Calculated properties

initially bare Pt(111), after adsorbing 7.5 I per nm², 0.80 nm² cell; r2SCAN+rVV10 (remark: a rebuilt layer, which a real surface needn't reach; r2SCAN+rVV10's magnetism here may be an artefact; this method missed its lab check on level shifts); surface work function 5.10 eV; Δφ vs. the unmodified surface -0.70 eV
SiMe4 adsorbed on Ge(100)-(2×1), with one H on each dimer atom, coverage 0.78 per nm², intact; HSE06-D3//r2SCAN+rVV10 (remark: not checked against measurements); E_ad (negative values indicate attraction to the surface) -0.41 eV
Al(N(CH3)2)Br2 adsorbate on Al3Ti(110) with Al termination; rev-vdW-DF2; ΔE_ZPE,ads 0.02 eV; Bader charge on the adsorbate (net) -1.12 e; work-function difference between the surface with and without the adsorbate, one adsorbate per 1.4 nm² 0.12 eV; highest unscaled harmonic adsorbate frequency ω_max 3005 cm^-1
conversion of H2O and SiF2(OH)(SiH3) to SiF2(OH)2 and SiH4 in an aqueous medium, undissociated molecules at 1 mol/L in pure water, no explicit solvent; LC-ωPBE-D3(BJ)/SMD//B3LYP-D4 (remark: checked against only a few measurements); free-energy change ΔG from reactants to products at 25 °C -110.8 kJ/mol
MeSO3H adsorbed on Ru(0001), with a quarter layer of O in hcp hollows (2×2), coverage 0.99 per nm², intact; vdW-DF2 (remark: at best metastable, as a reacted form is lower in r2SCAN+rVV10); shortest bond from adsorbate O to surface Ru 2.31 Å
amorphous MoO3 with 4.1 OH per nm² (a model of molybdenum's native oxide), reaction Hf(NMe2)4 → Hf(NMe2)3* + NMe2* (Hf(NMe2)4 = tetrakis(dimethylamido)hafnium) at a full inhibitor layer of ethanol (bound by EtOH + OH* → C2H5O* + H2O; 3.4 per nm²), less one molecule per cell,, 1.46 nm² cell; HSE06-D3(BJ)//r2SCAN+rVV10 (remark: not checked against measurements; from a constrained structure, not a true saddle; one patch of a glass that a learned potential made); TS energy relative to separated reactants -1.49 eV; transition-state energy difference between the inhibited and uninhibited surfaces (inhibited − uninhibited, each at its best site) -0.68 eV
quartz (silica) [P3_221, no. 154], nitrogen on the oxygen site next to germanium on the silicon site, charge 0, spin 1/2, about C1 symmetry, nucleus: O with 1 Si at 1.61 Å and 1 Ge at 1.73 Å, 2.84 Å from the atom with the most spin; PBEsol on HSE06 geometries; isotropic ¹⁷O HFCC -7.29 MHz; anisotropic part b of the ¹⁷O hyperfine interaction (A∥ = a_iso + 2b) -4.99 MHz; nuclear quadrupole coupling constant of ¹⁷O -6.16 MHz; Voronoi atomic spin population ρ 0.028 electrons
4H-silicon carbide [P6_3mc, no. 186], fluorine interstitial next to a silicon antisite on the carbon site, 4H polytype, charge -1, on the C site with 4 Si at 1.88 to 1.90 Å, atom: F with 4 Si at 1.86 to 2.23 Å and 5 C at 2.28 to 2.36 Å, part of the defect; r2SCAN ΔSCF (remark: such values missed their lab check, which had only other elements); F 1s core-level binding energy shift relative to substitutional F on the C site in charge state +1 -3.08 eV; initial-state component of the F 1s XPS chemical shift, referenced to fluorine substituting for carbon in the +1 charge state -2.98 eV; core-hole screening contribution to the F 1s binding-energy shift with respect to substitutional F_C with charge +1 -0.10 eV